Calculated properties

Calculations on a technetium dopant on a zirconium site (Tc<sub>Zr</sub>) in monoclinic zirconium(IV) oxide (most stable geometry for each charge state) with r²SCAN (remark: not checked against measurements) yield a transition level above valence band (+1/0) of 1.48 eV, a pressure coefficient of the transition level's height above the valence band (+1/0) of 36 meV/GPa and a pressure coefficient of the transition level's depth below the conduction band (+1/0) of -35 meV/GPa. With DD-RSH-CAM, we obtain for substitutional silver (Ag<sub>Ge</sub>) in germanium-I (remark: an unsure finite-size correction; spin-orbit coupling matters here, and is left out; less sure for a partly filled d or f shell; this method missed its lab check) a transition level above valence band (0/-1) of 0.33 eV and a transition level below conduction band (0/-1) of 0.38 eV. Experimentally, Ge (Fd-3m) has a defect level above the valence band of 0.13 eV (for Ag, 300 K, acceptor) and a defect level below the conduction band of 0.28 eV (for Ag, acceptor). Calculations on the complex formed by substitutional gallium and a carbon interstitial defect (Ga<sub>Si</sub>–C<sub>i</sub>) in diamond cubic elemental silicon (total magnetization (μB): 1 for q = 0, 0 for q = -1, metastable minimum for q = 0) with r²SCAN (remark: this method missed its lab check) yield a transition level above valence band (0/-1) of 0.45 eV and a transition level below conduction band (0/-1) of 0.32 eV. Calculations on Ti on Mo's site beside a vacancy of Se in free-standing monolayer 2H-MoSe2 with dielectric-dependent range-separated hybrid r²SCAN (remark: such values missed their lab check) yield a transition level above valence band (-1/-2) of 1.94 eV, a transition level below conduction band (-1/-2) of 0.49 eV and a transition level relative to the vacuum level (-1/-2) of -4.04 eV. Calculations on a gold interstitial defect (Au<sub>i</sub>) in tungstenite (tungsten(IV) sulfide) [P6<sub>3</sub>/mmc] with G0W0 from r²SCAN + r²SCAN+rVV10 relaxation energies (remark: a lower state may be missing; spin-orbit coupling matters here, and is left out; less sure for a partly filled d or f shell; a charge may not be stable; not converged with the cell's size; not checked against measurements) yield a transition level above valence band (+1/0) of 1.28 eV and a transition level above valence band (0/-1) of 1.38 eV. With DD-r²SCAN, we obtain for interstitial Al in wurtzite AlN [P63mc] (in its lowest form at each charge) (remark: not checked against measurements) a transition level above valence band (+3/+1) of 4.27 eV, a pressure coefficient of the transition level's height above the valence band (+3/+1) of 26 meV/GPa and a pressure coefficient of the transition level's depth below the conduction band (+3/+1) of 18 meV/GPa. Calculations on a tungsten dopant on an indium site (W<sub>In</sub>) in cubic diindium trioxide (substitutional on Wyckoff letter d (multiplicity 24), surrounded by 6 oxygen atoms averaging 2.19 Å away) with r²SCAN with HSE06 band edges + a polaron self-interaction correction (remark: a lower state may be missing; spin-orbit coupling matters here, and is left out; less sure for a partly filled d or f shell; the host's gap may be too narrow) yield a transition level above valence band (+3/+2) of 2.01 eV and a transition level below conduction band (+3/+2) of 0.60 eV. With r²SCAN, we obtain for a vacant hafnium site (Vac<sub>Hf</sub>) in ferroelectric orthorhombic hafnium(IV) oxide (total magnetic moment 0 μB for q = 0 and 1 μB for q = -1) (remark: the same atoms are lower as another defect; this method missed its lab check) a transition level above valence band (0/-1) of 0.70 eV and a transition level below conduction band (0/-1) of 4.24 eV. With DD-RSH-CAM, we obtain for a zinc interstitial defect (Zn<sub>i</sub>) in rhombohedral aluminium trifluoride (remark: a lower state may be missing; the host's gap may be too wide; this method missed its lab check) a transition level above valence band (+2/+1) of 9.87 eV, a transition level below conduction band (+2/+1) of 5.64 eV, a transition level above valence band (+1/0) of 10.92 eV and a transition level below conduction band (+1/0) of 4.60 eV. With r²SCAN with HSE06 band edges, we obtain for Mo on Ga's site in GaAl7N8 [Cm] (an ordered alloy) (remark: less sure for a partly filled d or f shell; the host's gap may be too narrow) a transition level above valence band (+2/+1) of 1.74 eV, a transition level below conduction band (+2/+1) of 3.49 eV, a transition level above valence band (+1/0) of 3.91 eV, a transition level below conduction band (+1/0) of 1.32 eV, a transition level above valence band (0/-1) of 4.31 eV and a transition level below conduction band (0/-1) of 0.92 eV. Calculations on substitutional defect Ti_Hf in an unsupported 1T-HfS<sub>2</sub> sheet one monolayer thick with dielectric-dependent range-separated hybrid r²SCAN (remark: a charge is only barely stable; such values missed their lab check) yield a transition level above valence band (-1/-2) of 3.05 eV, a transition level below conduction band (-1/-2) of 0.01 eV and a transition level relative to the vacuum level (-1/-2) of -4.45 eV. Calculations on amorphous SiBCN with 8% H and one added Mo atom (averaged over the lowest-energy site in each cell) with r²SCAN (remark: not checked against measurements; the glass is a bond-switching model; the guest binds to a flaw of the glass in some cells; charge or spin leaves the guest in some cells) yield a transition level above valence band (+2/+1) of 0.15 eV. With HSE, we obtain for a fluorine dopant on a nitrogen site (F<sub>N</sub>) in sinoite (disilicon dinitride oxide) (remark: a charge may not be stable; the host's gap may be too narrow) a transition level above valence band (0/-1) of 4.60 eV, a transition level below conduction band (0/-1) of 2.00 eV, a transition level above valence band (-1/-2) of 4.61 eV and a transition level below conduction band (-1/-2) of 1.99 eV. Calculations on a bismuth dopant on a zirconium site (Bi<sub>Zr</sub>) in hafnium zirconate [P2<sub>1</sub>] (alloy with an ordered atomic arrangement) with G0W0 from r²SCAN + r²SCAN relaxation energies (remark: spin-orbit coupling matters here, and is left out; the host's gap may be too narrow; not converged with the cell's size; not checked against measurements) yield a transition level above valence band (+1/-1) of 1.86 eV. Calculations on a beryllium dopant on an yttrium site (Be<sub>Y</sub>) in bixbyite yttrium sesquioxide (at the 8a Wyckoff position with 6 O nearest neighbours, average distance 2.28 Å) with r²SCAN with HSE06 band edges + a polaron self-interaction correction (remark: the host's gap may be too narrow; the carriers probably lie mostly on the host's atoms; this method missed its lab check) yield a transition level above valence band (0/-1) of 1.53 eV and a transition level below conduction band (0/-1) of 4.12 eV. Calculations on an arsenic dopant on a tungsten site (As<sub>W</sub>) in tungstia [P2<sub>1</sub>/c] with r²SCAN with HSE06 band edges (remark: a lower state may be missing; the carriers may be the host's own; a charge may not be stable; the host's gap is unsure; the carriers probably lie mostly on the host's atoms; this method missed its lab check) yield a transition level above valence band (+3/+2) of 0.47 eV and a transition level below conduction band (+3/+2) of 2.64 eV. Calculations on Hf on Si's site next to a vacancy of O in alpha-quartz SiO2 [P3221] (net spin 0 μB at charge 0 and 1 μB at charge -1) with HISS (remark: the same atoms are lower as another defect; this method missed its lab check) yield a transition level above valence band (0/-1) of 7.84 eV and a transition level below conduction band (0/-1) of 1.13 eV. Calculations on P-for-Te substitution in a freestanding monolayer of GaTe with rev-vdW-DF2 (remark: such values missed their lab check) yield a transition level above valence band (+1/0) of -0.13 eV, a transition level below conduction band (+1/0) of 1.58 eV, a transition level relative to the vacuum level (+1/0) of -5.62 eV, a transition level above valence band (0/-1) of 0.63 eV, a transition level below conduction band (0/-1) of 0.82 eV and a transition level relative to the vacuum level (0/-1) of -4.87 eV. Calculations on an iridium dopant on an indium site (Ir<sub>In</sub>) in IGZO [R3m] with G0W0 from r²SCAN + r²SCAN relaxation energies (remark: spin-orbit coupling matters here, and is left out; less sure for a partly filled d or f shell; the host's gap may be too narrow; a doubtful quasiparticle; not converged with the cell's size; not checked against measurements) yield a transition level above valence band (+1/0) of 2.33 eV. Calculations on single Pt adatom on a freestanding 1T-PtSe<sub>2</sub> monolayer with r²SCAN+rVV10+SOC (remark: such values missed their lab check) yield a transition level above valence band (+1/0) of 0.08 eV, a transition level below conduction band (+1/0) of 1.32 eV, a transition level relative to the vacuum level (+1/0) of -5.67 eV, a transition level above valence band (0/-1) of 1.30 eV, a transition level below conduction band (0/-1) of 0.09 eV and a transition level relative to the vacuum level (0/-1) of -4.45 eV. Calculations on the complex formed by a fluorine dopant on a nitrogen site and a vacant gallium site (F<sub>N</sub>–Vac<sub>Ga</sub>) in wurtzite gallium mononitride (total magnetic moment 2 μB for q = +1 and 1 μB for q = 0) with HSE (remark: the spin is unsure) yield a transition level above valence band (+1/0) of 1.11 eV and a transition level below conduction band (+1/0) of 2.10 eV. With G0W0 from r²SCAN + r²SCAN relaxation energies, we obtain for an iridium dopant on a silicon site (Ir<sub>Si</sub>) in β-trisilicon tetranitride [P6<sub>3</sub>/m] (remark: spin-orbit coupling matters here, and is left out; less sure for a partly filled d or f shell; a charge may not be stable; the carriers may be the host's own; the host's gap may be too narrow; not converged with the cell's size; not checked against measurements) a transition level above valence band (+2/+1) of 0.08 eV. With r²SCAN, we obtain for a germanium–silicon divacancy (Vac<sub>Ge</sub>–Vac<sub>Si</sub>) in zinc-blende SiGe (ordered alloy, lowest-energy configuration for each charge state) (remark: the spin is unsure; one charge would lose its carrier to a band; not checked against measurements) a transition level above valence band (-2/-3) of 0.89 eV, a pressure coefficient of the transition level's height above the valence band (-2/-3) of -35 meV/GPa and a pressure coefficient of the transition level's depth below the conduction band (-2/-3) of 18 meV/GPa. Calculations on an yttrium dopant on a titanium site (Y<sub>Ti</sub>) in rutile titanium(IV) oxide [P4<sub>2</sub>/mnm] with HSE (remark: the host's gap is unsure; not checked against measurements) yield a transition level above valence band (+1/-1) of 0.66 eV and a transition level below conduction band (+1/-1) of 2.75 eV. Calculations on O_Cl in free-standing monolayer β-ZrNCl with r²SCAN+rVV10+SOC (remark: such values missed their lab check) yield a transition level above valence band (+2/+1) of -0.45 eV, a transition level below conduction band (+2/+1) of 2.64 eV, a transition level relative to the vacuum level (+2/+1) of -7.39 eV, a transition level above valence band (+1/-1) of 0.31 eV, a transition level below conduction band (+1/-1) of 1.88 eV and a transition level relative to the vacuum level (+1/-1) of -6.64 eV. Calculations on a tungsten dopant on a scandium site (W<sub>Sc</sub>) in Al<sub>7</sub>ScN<sub>8</sub> [Cm] (alloy with an ordered atomic arrangement) with r²SCAN with HSE06 band edges (remark: spin-orbit coupling matters here, and is left out; less sure for a partly filled d or f shell; an unsure finite-size correction; the host's gap may be too narrow) yield a transition level above valence band (+3/+2) of 2.03 eV and a transition level below conduction band (+3/+2) of 3.31 eV. Calculations on a sulfur dopant on an oxygen site (S<sub>O</sub>) in B-ditantalum pentoxide (4e site, 2-fold Ta coordination, ⟨d⟩ = 1.91 Å) with HSE (remark: an unsure finite-size correction; the host's gap is unsure) yield a transition level above valence band (+6/0) of 2.21 eV and a transition level below conduction band (+6/0) of 2.55 eV. With DD-RSH-CAM, we obtain for an arsenic dopant on an aluminum site (As<sub>Al</sub>) in α-aluminum(III) oxide [R-3c] (remark: the host's gap may be too wide) a transition level above valence band (+2/0) of 5.21 eV, a transition level below conduction band (+2/0) of 4.77 eV, a transition level above valence band (0/-1) of 7.17 eV, a transition level below conduction band (0/-1) of 2.81 eV, a transition level above valence band (-1/-2) of 7.63 eV and a transition level below conduction band (-1/-2) of 2.35 eV. Calculations on a carbon dopant on a germanium site (C<sub>Ge</sub>) in Ge<sub>4</sub>Se<sub>3</sub>S [P-1] (ordered compound, not a random alloy, Wyckoff site 2i, 3 × Se at d<sub>avg</sub> = 2.55 Å) with G0W0 from r²SCAN + r²SCAN+rVV10 relaxation energies (remark: not converged with the cell's size; not checked against measurements) yield a transition level above valence band (+1/0) of 0.62 eV. Calculations on Sb substitutional at the S site of freestanding single-layer 2H-MoS<sub>2</sub> with r²SCAN+rVV10+SOC (remark: such values missed their lab check) yield a transition level above valence band (+1/0) of -0.22 eV, a transition level below conduction band (+1/0) of 1.95 eV, a transition level relative to the vacuum level (+1/0) of -6.34 eV, a transition level above valence band (0/-1) of 0.72 eV, a transition level below conduction band (0/-1) of 1.01 eV and a transition level relative to the vacuum level (0/-1) of -5.41 eV. With HSE, we obtain for Cl on S's site in free-standing monolayer SnS (puckered) (remark: depends on the cell's size; one charge is never the lowest in HSE06 (negative U); such values missed their lab check) a transition level above valence band (+1/0) of 1.83 eV, a transition level below conduction band (+1/0) of 0.40 eV, a transition level relative to the vacuum level (+1/0) of -3.38 eV, a transition level above valence band (0/-1) of 1.83 eV, a transition level below conduction band (0/-1) of 0.40 eV and a transition level relative to the vacuum level (0/-1) of -3.38 eV. With HSE, we obtain for Y-for-Pd substitution in suspended single-layer penta-PdSe<sub>2</sub> (remark: such values missed their lab check) a transition level above valence band (+1/0) of 0.95 eV, a transition level below conduction band (+1/0) of 1.26 eV, a transition level relative to the vacuum level (+1/0) of -5.03 eV, a transition level above valence band (0/-1) of 1.39 eV, a transition level below conduction band (0/-1) of 0.82 eV and a transition level relative to the vacuum level (0/-1) of -4.58 eV.